| Formula | Space group | Functional | Result |
|---|---|---|---|
| LaRuIn4 | Cmcm | r²SCAN | EFG tensor eigenvalue Vzz for La 9.21 ×10²¹ V/m²; asymmetry parameter η of the La EFG tensor 0.28; magnitude of e²qQ/h at the La site 45.9 MHz; highest zero-field quadrupole resonance frequency of the La nuclei 9.75 MHz; EFG tensor eigenvalue Vzz for Ru -3.39 ×10²¹ V/m²; asymmetry parameter η of the Ru EFG tensor 0.82 |
| Na₂MnGeSe₄ | I4̄, no. 82 | r²SCAN+rVV10 | EFG tensor eigenvalue Vzz for Mn 4.74 ×10²¹ V/m²; asymmetry parameter η of the Mn EFG tensor 0.00; magnitude of e²qQ/h at the Mn site 37.9 MHz; highest zero-field quadrupole resonance frequency of the Mn nuclei 11.4 MHz; EFG tensor eigenvalue Vzz for Ge 2.62 ×10²¹ V/m²; asymmetry parameter η of the Ge EFG tensor 0.00 |
| CaLaTeSe | R3m, no. 160 | r²SCAN+rVV10 | EFG tensor eigenvalue Vzz for Ca 0.12 ×10²¹ V/m²; asymmetry parameter η of the Ca EFG tensor 0.00; magnitude of e²qQ/h at the Ca site 0.116 MHz; highest zero-field quadrupole resonance frequency of the Ca nuclei 0.025 MHz; EFG tensor eigenvalue Vzz for La -0.83 ×10²¹ V/m²; asymmetry parameter η of the La EFG tensor 0.00 |
| Zr₃Ni₂IrZn₃ | P6̄2m, no. 189 | r²SCAN | EFG tensor eigenvalue Vzz for Zr 2.21 ×10²¹ V/m²; asymmetry parameter η of the Zr EFG tensor 0.49; magnitude of e²qQ/h at the Zr site 9.41 MHz; highest zero-field quadrupole resonance frequency of the Zr nuclei 2.71 MHz; EFG tensor eigenvalue Vzz for Ni 6.73 ×10²¹ V/m²; asymmetry parameter η of the Ni EFG tensor 0.00 |
| Y₃Pd₈Ag | R3m, no. 160 | r²SCAN | EFG tensor eigenvalue Vzz for Ag -1.17 ×10²¹ V/m²; asymmetry parameter η of the Ag EFG tensor 0.00 |
| K3Ag2CdCl9 | P-3m1 | r²SCAN+rVV10 | EFG tensor eigenvalue Vzz for Ag -0.27 ×10²¹ V/m²; asymmetry parameter η of the Ag EFG tensor 0.00; EFG tensor eigenvalue Vzz for Cd -0.56 ×10²¹ V/m²; asymmetry parameter η of the Cd EFG tensor 0.00 |
| CsKNpF6 | P-31c | r²SCAN+U | EFG tensor eigenvalue Vzz for Cs 1.86 ×10²¹ V/m²; asymmetry parameter η of the Cs EFG tensor 0.00; magnitude of e²qQ/h at the Cs site 0.154 MHz; highest zero-field quadrupole resonance frequency of the Cs nuclei 0.033 MHz; EFG tensor eigenvalue Vzz for K 1.55 ×10²¹ V/m²; asymmetry parameter η of the K EFG tensor 0.00 |
| C₇H₉LiO₉S | P1̄, no. 2 | r²SCAN+rVV10 | EFG tensor eigenvalue Vzz for Li 0.065 ×10²¹ V/m²; asymmetry parameter η of the Li EFG tensor 0.17; magnitude of e²qQ/h at the Li site 0.063 MHz; highest zero-field quadrupole resonance frequency of the Li nuclei 0.032 MHz; EFG tensor eigenvalue Vzz for S -1.21 ×10²¹ V/m²; asymmetry parameter η of the S EFG tensor 0.30 |